Calculated properties

YZr2Al6 (P6/mmm) | GGA-PBEsol | incompressibility: 102 GPa
Be3Hg2ZnSe6 (P3m1) | GGA-PBEsol | Hill shear modulus: 24.19 GPa | polycrystalline Young's modulus (Hill): 64.26 GPa | elastic stiffness constant C11: 88.91 GPa | elastic stiffness constant C12: 40.75 GPa | elastic stiffness constant C13: 41.64 GPa | elastic stiffness constant C33: 149.1 GPa
ordered Hf0.75Zr0.25O2 (No. 121) | LDA (remark: doubtful: it includes the strain energy of another functional's geometry) | excess enthalpy over a mechanical mixture of P42/nmc HfO2 and P42/nmc ZrO2: 0.194 meV per atom
CaAgYZn (No. 99) | PET-OMat-S (machine-learned potential) | formation energy from the elements: -0.33 eV atom⁻¹
MgCdZnSe3 (No. 8) | HSEsol | calculated band gap: 2.24 eV
V3TiC2Ge2 (No. 156) | PET-OMat-S (machine-learned potential) | incompressibility: 173 GPa
ordered AgInZrTe1.5Se1.5 (No. 6) | HSE12 (remark: doubtful: it includes the strain energy of another functional's geometry) | excess enthalpy over a mechanical mixture of P21/m AgInZrTe3 and P21/m AgInZrSe3: 28.34 meV per atom
TaAuZn2 (No. 225) | r²SCAN | formation energy from the elements: 0.18 eV atom⁻¹
YWN3 (No. 161), at a pressure of 10 GPa | GGA-PBEsol (remark: without LO-TO splitting) | maximum zone-center phonon frequency (no LO-TO splitting): 1022 cm⁻¹
PtAu (P4/mmm), 1 + 1 superlattice | GGA-PBEsol | product of resistivity and electron mean free path along the c direction: 8.677 10⁻¹⁶ Ω m²
LiSr2AgO4 (No. 123), uniaxial strain ε = +3% along [001] | GGA-PBEsol | volume: 14.0 Å³/atom
VFeF6 (No. 148), under biaxial strain of -2% in the (0001) plane | GGA-PBEsol | volume: 13.2 Å³/atom
Ca2ZnAl3 (No. 166) | r²SCAN | electronic density of states near the Fermi level (within about 0.2 eV): 0.499 states/eV per atom | ħω_p (directional average): 6.029 eV | Drude plasma frequency for light polarized in the basal plane: 6.225 eV | Drude plasma energy ħω_p along the c axis: 5.616 eV | ρ_0λ averaged over transport directions: 10.95 10⁻¹⁶ Ω m² | ρλ perpendicular to the c-axis: 10.26 10⁻¹⁶ Ω m²
CuTi2Sb2P (No. 8) | GGA-PBEsol | electronic density of states near the Fermi level (within about 0.4 eV): 0.697 states/eV per atom | Hill shear modulus: 53.71 GPa | polycrystalline Young's modulus (Hill): 139.5 GPa | largest normal-mode wavenumber at the simulation cell's Brillouin-zone center: 287.7 cm⁻¹ | excess enthalpy over a mechanical mixture of P-4m2 CuTi2Sb3 and P-4m2 CuTi2P3: 87.00 meV per atom | Poisson's ratio ν_H in the Hill approximation: 0.299
ScTa2Al4 (No. 139) | GGA-PBEsol | incompressibility: 130 GPa
Ta4Mo (No. 166), uniaxial strain ε = +0.75% along [11-20] | rev-vdW-DF2 | electronic density of states near the Fermi level (within about 0.2 eV): 1.075 states/eV per atom
WC-type molybdenum mononitride (No. 187) | HSE | lowest zone-centre optic mode frequency (negative when imaginary): 516.8 cm⁻¹
ZrAl3-type Pd3In, uniaxial strain ε = -1% along [001] | HSE (remark: without LO-TO splitting) | maximum zone-center phonon frequency (no LO-TO splitting): 202 cm⁻¹
ordered GaP0.25As0.75 (No. 6) | LDA | formation energy from the elements: -0.32 eV atom⁻¹
ordered BeCd0.5Zn0.5Te2 (No. 156) | GAM | formation energy from the elements: -0.01 eV atom⁻¹
SrCaCdAsSb (No. 36), uniaxial strain ε = -2% along [100] | HSE | unit-cell parameter a: 4.431 Å | length of lattice vector b: 17.31 Å | c-axis length: 7.683 Å | density: 4.923 g/cm3 | mean nearest-neighbor separation: 2.873 Å | distance from antimony to the closest atom in its first coordination shell: 2.941 Å
Ru3PtCu2Al6 (No. 107) | LAK | calculated band gap: 0.00 eV
Y2CoAl3 (No. 8) | r²SCAN+rVV10 | formation energy from the elements: -0.41 eV atom⁻¹
TaCo3 (No. 59) | r²SCAN | formation energy from the elements: -0.08 eV atom⁻¹